Computed values

According to PBE, niobium arsenide [P6̄m2, no. 187] has a lowest optical phonon at the zone centre (negative if imaginary) of 250.5 cm⁻¹.

At the SevenNet-0 (machine-learned potential) level, CoNiB [Fmmm] shows a lowest optical phonon at the zone centre (negative if imaginary) of -194.9 cm⁻¹.

According to PBE, LiNbO₆W [R3, no. 146] has a lowest optical phonon at the zone centre (negative if imaginary) of 113.2 cm⁻¹, a mean electronic relative permittivity of 5.674, a long-wavelength refractive index (mean over directions) of 2.382 and a birefringence (extraordinary less ordinary index) of -0.072.

According to PBE, aurostibite (gold diantimonide) has a lowest optical phonon at the zone centre (negative if imaginary) of 39.45 cm⁻¹.

At the PBEsol level, Mo2AsP [P-6m2] shows a lowest optical phonon at the zone centre (negative if imaginary) of 193.5 cm⁻¹.

According to PET-MAD-S 1.6 (machine-learned potential), Cu₂Zn [I4/mmm, no. 139] (biaxially strained by -1% in the (001) plane) has a lowest optical phonon at the zone centre (negative if imaginary) of 193.8 cm⁻¹.

According to PBEsol, InTe [I4/mcm] (+2% biaxial strain in the (001) plane) has a lowest optical phonon at the zone centre (negative if imaginary) of -40.63 cm⁻¹.

At the PBE level, V2SiC [P4/mmm] shows a lowest optical phonon at the zone centre (negative if imaginary) of -110.4 cm⁻¹.

According to MACE-MPA-0 (machine-learned potential), ClCu₂I [R3̄m, no. 166] has a lowest optical phonon at the zone centre (negative if imaginary) of -82.87 cm⁻¹.

At the PET-OMAD-S (machine-learned potential) level, HfNb2Si3 [Cmmm] shows a lowest optical phonon at the zone centre (negative if imaginary) of -51.59 cm⁻¹.

According to MACE-MPA-0 (machine-learned potential), Al₂C₂HfTi₃ [P3m1, no. 156] has a lowest optical phonon at the zone centre (negative if imaginary) of 72.20 cm⁻¹.

At the PET-OMAD-S+D3(BJ) (machine-learned potential) level, mercurous bromide [I4/mmm, no. 139] shows a lowest optical phonon at the zone centre (negative if imaginary) of 32.43 cm⁻¹.

According to PBE, WZ indium phosphide has a lowest optical phonon at the zone centre (negative if imaginary) of 52.79 cm⁻¹.

According to PBE+D3(BJ), CdHgS₂ [P4̄m2, no. 115] has a lowest optical phonon at the zone centre (negative if imaginary) of 30.51 cm⁻¹.

At the rVV10 level, ClIO₈Pd [R3, no. 146] shows a lowest optical phonon at the zone centre (negative if imaginary) of -97.25 cm⁻¹.

At the MACE-MPA-0 (machine-learned potential) level, HfNb₂O₆ [C222, no. 21] shows a lowest optical phonon at the zone centre (negative if imaginary) of 51.14 cm⁻¹.

According to MACE-MPA-0 (machine-learned potential), Al₂CuNi [P4/mmm, no. 123] (biaxially strained by +1.2% in the (001) plane) has a lowest optical phonon at the zone centre (negative if imaginary) of 133.7 cm⁻¹.

According to rigid-ion Morse (force field), zirconium titanate [I4̄m2, no. 119] (under uniaxial strain of -0.5% in the [110] direction) has a lowest optical phonon at the zone centre (negative if imaginary) of 209.6 cm⁻¹.

At the PBEsol level, BiScO3 [R3c] (at 5 GPa) shows a lowest optical phonon at the zone centre (negative if imaginary) of 87.54 cm⁻¹, a mean electronic relative permittivity of 6.354, a long-wavelength refractive index (mean over directions) of 2.521 and a birefringence (extraordinary less ordinary index) of -0.083.

According to PBE, NiSb3 [Im-3] (on the lattice of RhSb3) has a lowest optical phonon at the zone centre (negative if imaginary) of 61.12 cm⁻¹.

According to PET-OMat-S (machine-learned potential), zinc-blende GaP [F-43m] (+2% uniaxial strain along [110], other dimensions held) has a lowest optical phonon at the zone centre (negative if imaginary) of 332.8 cm⁻¹.

According to PET-OMat-S (machine-learned potential), Al₂In₄N₃Sb₃ [P3m1, no. 156] has a lowest optical phonon at the zone centre (negative if imaginary) of 14.74 cm⁻¹.

According to PBE, θ-TaN [P-6m2] has a lowest optical phonon at the zone centre (negative if imaginary) of 511.6 cm⁻¹.

At the PBEsol level, CaMoO₆Sr₂ [Fm3̄m, no. 225] (at 3 gigapascals) shows a lowest optical phonon at the zone centre (negative if imaginary) of -192.8 cm⁻¹.

At the r²SCAN level, IrCo3 [Pm-3m] (remark: doubtful) shows a lowest optical phonon at the zone centre (negative if imaginary) of 145.2 cm⁻¹.

At the LDA level, CdI2-type magnesium bromide (biaxially strained by -0.5% in the (0001) plane) (remark: doubtful) shows a lowest optical phonon at the zone centre (negative if imaginary) of 101.9 cm⁻¹.

According to PBEsol, BAlAsBi [P3m1] has a lowest optical phonon at the zone centre (negative if imaginary) of 50.67 cm⁻¹.

At the PBE level, HfN₂Zr [P4/mmm, no. 123] (with the lattice vectors of HfTiN₂) shows a lowest optical phonon at the zone centre (negative if imaginary) of 190.2 cm⁻¹.

At the r²SCAN level, CdSSe₂Zn₂ [P3m1, no. 156] shows a lowest optical phonon at the zone centre (negative if imaginary) of 42.02 cm⁻¹, a mean electronic relative permittivity of 6.126 and a long-wavelength refractive index (mean over directions) of 2.475.

According to GFN1-xTB (tight binding), wurtzite aluminum arsenide has a lowest optical phonon at the zone centre (negative if imaginary) of 38.38 cm⁻¹.

According to r²SCAN, wurtzite tin carbide has a lowest optical phonon at the zone centre (negative if imaginary) of 101.8 cm⁻¹.

According to SevenNet-0 (machine-learned potential), CeRu₂Si₂ [I4/mmm, no. 139] (biaxially strained by -1.5% in the (001) plane) has a lowest optical phonon at the zone centre (negative if imaginary) of 84.22 cm⁻¹.